Computed values

When one Ar atom in amorphous SiO2 network (at one cell's lowest site, centred 3.38 Å from the nearest atom of the undisturbed glass, closest contact Ar to O 3.40 Å) is calculated with r2SCAN+rVV10 (remark: not checked against measurements; a learned potential made the glass), the ΔE_sol (free gas → dissolved state, negative if exothermic) is -0.25 eV and the ZPE correction to the solution energy is 0.01 eV.